Simulation summary

compound  space group  system  functional  result
Cs₂InH₅  P4/mmm  +2% strain along the [110] axis, no transverse cell relaxation  HSE06  average nearest-neighbor distance 2.245 angstrom; distance from indium to the closest atom in its first coordination shell 1.922 angstrom; first-shell In bond distance (max.) 2.066 angstrom
GaSb₂Se  R3m  under +1.8% shear between [0001] and [11-20]  r2SCAN+D3(BJ)  average nearest-neighbor distance 2.701 angstrom; distance from gallium to the closest atom in its first coordination shell 2.559 angstrom; first-shell Ga bond distance (max.) 2.560 angstrom
NiAs-type CrS  -  cell parameters taken from TiS  r²SCAN  average nearest-neighbor distance 2.476 angstrom; average Cr-site bond length (6 nearest neighbors) 2.476 angstrom
YCuP₂Te₆  P-31c  cell parameters taken from YCuP₂Se₆  r2SCAN+D3(BJ)  average nearest-neighbor distance 2.469 angstrom; first-shell ⟨d⟩ at the Te site 2.415 angstrom
1T-HfSe₂  P-3m1  under +2.25% shear between [11-20] and [1-100]  HSE06+D3  average nearest-neighbor distance 2.650 angstrom; distance from hafnium to the closest atom in its first coordination shell 2.650 angstrom; first-shell Hf bond distance (max.) 2.670 angstrom
MnAg₃  Pm-3m  cell parameters taken from MnPt₃  r²SCAN  average nearest-neighbor distance 2.766 angstrom; average Ag-site bond length (12 nearest neighbors) 2.766 angstrom
W₄Se₅Te₃  P3m1  (0001) in-plane biaxial strain of +2%, no out-of-plane cell relaxation  r2SCAN+D3(BJ)  average nearest-neighbor distance 2.598 angstrom; distance from tungsten to the closest atom in its first coordination shell 2.554 angstrom; first-shell W bond distance (max.) 2.717 angstrom
Pb2Zn2SeTe3  P-4m2  on the lattice of Cd2Zn2SeTe3  HSE06  average nearest-neighbor distance 2.657 angstrom; average Pb-site bond length (4 nearest neighbors) 2.955 angstrom
Pb₂ZrO₆  P-3m1  cell parameters taken from Ce₂ZrO₆  PBEsol  average nearest-neighbor distance 2.255 angstrom; average Pb-site bond length (8 nearest neighbors) 2.313 angstrom
CuScS₂  P-4m2  cell parameters taken from CuInS₂  r²SCAN  average nearest-neighbor distance 2.368 angstrom; average Sc-site bond length (4 nearest neighbors) 2.462 angstrom
CoRuCuAl₂  P4mm  under +5.4% shear between [001] and [100]  r²SCAN  average nearest-neighbor distance 2.453 angstrom; distance from copper to the closest atom in its first coordination shell 2.451 angstrom; first-shell Cu bond distance (max.) 3.148 angstrom
Mo₃WTe₈  Imm2  -2.4% strain along the [100] axis, no transverse cell relaxation  r2SCAN+rVV10  average nearest-neighbor distance 2.711 angstrom; distance from tungsten to the closest atom in its first coordination shell 2.713 angstrom; first-shell W bond distance (max.) 2.725 angstrom
IrCoCu₂Al₆  P3m1  under +2.25% shear between [0001] and [1-100]  r²SCAN  average nearest-neighbor distance 2.433 angstrom; distance from iridium to the closest atom in its first coordination shell 2.413 angstrom; first-shell Ir bond distance (max.) 2.844 angstrom
CoPtAl₆  R3m  cell parameters taken from CoNiAl₆  PBEsol  average nearest-neighbor distance 2.619 angstrom; average Pt-site bond length (12 nearest neighbors) 2.682 angstrom
SnGeBi4Se8  -  sheet, +2% biaxial strain in its plane  r2SCAN+D3(BJ)  average nearest-neighbor distance 2.831 angstrom; geometric thickness (center to center of the outermost atoms) 10.63 angstrom; distance from bismuth to the closest atom in its first coordination shell 2.849 angstrom; first-shell Bi bond distance (max.) 3.095 angstrom
TaReGe  P-62m  cell parameters taken from TaCrGe  PBEsol  average nearest-neighbor distance 2.500 angstrom; average Re-site bond length (4 nearest neighbors) 2.456 angstrom